Simulation summary

Within DFT-HSE06, GeO2 (space group C2/m) is found to have a shortest O–X distance (X in the first shell) of 1.717 Å and a longest center-to-vertex distance in the O coordination polyhedron of 1.746 Å.

Within HSE06+D3, SeO2 (space group Pmc21) (-1.5% biaxial strain in the (100) plane) (remark: doubtful: two programs disagree under rev-vdW-DF2) is found to have a shortest O–X distance (X in the first shell) of 1.618 Å.

monoclinic C$_6$H$_7$N$_3$OS (space group P2$_1$/c) was studied in HSE06+D3, where its shortest O–X distance (X in the first shell) equals 1.250 Å and its longest center-to-vertex distance in the O coordination polyhedron equals 1.250 Å.

monoclinic GeHfN$_2$O (space group Cc) was studied in DFT-HSE06, where its shortest O–X distance (X in the first shell) equals 1.754 Å and its longest center-to-vertex distance in the O coordination polyhedron equals 1.922 Å.

Within DFT-r2SCAN, monoclinic BiCa$_2$MnO$_6$ (space group C2/m) is found to have a shortest O–X distance (X in the first shell) of 1.912 Å and a longest center-to-vertex distance in the O coordination polyhedron of 1.943 Å.

C22H18N4O6S2 (space group P21/c) was studied in HSE06+D3, where its shortest O–X distance (X in the first shell) equals 1.221 Å and its longest center-to-vertex distance in the O coordination polyhedron equals 1.228 Å.

Within DFT-HSE06, monoclinic BaBiO3 (space group C2/m) is found to have a shortest O–X distance (X in the first shell) of 2.108 Å and a longest center-to-vertex distance in the O coordination polyhedron of 2.312 Å.

Within DFT-HSE06, NaLa2TaO6 (space group P21/c) is found to have a shortest O–X distance (X in the first shell) of 1.978 Å and a longest center-to-vertex distance in the O coordination polyhedron of 2.000 Å.

X2-O$_5$Sc$_2$Si (space group C2/c) was studied in DFT-r2SCAN, where its shortest O–X distance (X in the first shell) equals 1.620 Å and its longest center-to-vertex distance in the O coordination polyhedron equals 2.334 Å.

Within DFT-PBEsol, monoclinic Ag$_2$CuFeO$_4$ (space group P2/m) is found to have a shortest O–X distance (X in the first shell) of 1.869 Å and a longest center-to-vertex distance in the O coordination polyhedron of 2.143 Å.

Within DFT-HSE06, monoclinic O$_{10}$SSeSn$_2$ (space group C2) is found to have a shortest O–X distance (X in the first shell) of 1.463 Å and a longest center-to-vertex distance in the O coordination polyhedron of 1.922 Å.

Within DFT-r2SCAN, monoclinic HfO$_8$Ti$_3$ (space group Cm) is found to have a shortest O–X distance (X in the first shell) of 1.898 Å and a longest center-to-vertex distance in the O coordination polyhedron of 2.131 Å.

Within DFT-r2SCAN, monoclinic Nb$_{12}$O$_{29}$ (space group C2/m) is found to have a shortest O–X distance (X in the first shell) of 1.753 Å and a longest center-to-vertex distance in the O coordination polyhedron of 2.379 Å.

Within HSE06+D3, monoclinic F$_8$MgO$_2$V$_2$ (space group C2/m) is found to have a shortest O–X distance (X in the first shell) of 1.544 Å and a longest center-to-vertex distance in the O coordination polyhedron of 1.544 Å.

Within DFT-r2SCAN, monoclinic Bi$_5$Ir$_2$O$_{12}$ (space group C2/m) is found to have a shortest O–X distance (X in the first shell) of 1.978 Å and a longest center-to-vertex distance in the O coordination polyhedron of 2.450 Å.

orthorhombic MoO$_8$Ta$_2$ (space group Cmm2) (+2.25% shear deformation between [010] and [001]) was studied in DFT-r2SCAN, where its shortest O–X distance (X in the first shell) equals 1.716 Å and its longest center-to-vertex distance in the O coordination polyhedron equals 2.214 Å.

Within DFT-r2SCAN, InO$_4$V-V is found to have a shortest O–X distance (X in the first shell) of 1.743 Å and a longest center-to-vertex distance in the O coordination polyhedron of 2.328 Å.

monoclinic Mg$_2$O$_4$Sn (space group C2/m) was studied in DFT-r2SCAN, where its shortest O–X distance (X in the first shell) equals 1.960 Å and its longest center-to-vertex distance in the O coordination polyhedron equals 2.126 Å.

monoclinic LaO$_4$W (space group C2/c) was studied in DFT-r2SCAN, where its shortest O–X distance (X in the first shell) equals 1.853 Å and its longest center-to-vertex distance in the O coordination polyhedron equals 2.223 Å.

Within DFT-r2SCAN, monoclinic Ba$_2$Bi$_2$O$_5$ (space group P2$_1$/c) is found to have a shortest O–X distance (X in the first shell) of 2.071 Å and a longest center-to-vertex distance in the O coordination polyhedron of 2.265 Å.

Within r²SCAN+D3(BJ), monoclinic C$_{22}$H$_{14}$N$_2$O$_2$S (space group C2/c) is found to have a shortest O–X distance (X in the first shell) of 1.434 Å and a longest center-to-vertex distance in the O coordination polyhedron of 1.434 Å.

Within DFT-HSE06, baddeleyite-type O$_2$Ti is found to have a shortest O–X distance (X in the first shell) of 1.861 Å and a longest center-to-vertex distance in the O coordination polyhedron of 2.223 Å.

Within DFT-r2SCAN, Na3Mn2BiO6 (space group C2) is found to have a shortest O–X distance (X in the first shell) of 1.933 Å and a longest center-to-vertex distance in the O coordination polyhedron of 1.999 Å.

C6N6O3 (space group P21) was studied in r²SCAN+D3(BJ), where its shortest O–X distance (X in the first shell) equals 1.191 Å and its longest center-to-vertex distance in the O coordination polyhedron equals 1.383 Å.